{"formula": "KCuBi2O2Se2", "sg": "P-4m2", "case": "fixed AgCuBi2O2Se2 cell", "xc": "HSE06", "CBM effective mass [m_0]": 0.24}
{"formula": "CsKAu2Cl8", "sg": "C2", "case": "applied [010]–[001] shear of +1.5%", "xc": "r2SCAN", "remark": "doubtful", "CBM effective mass [m_0]": 6.66}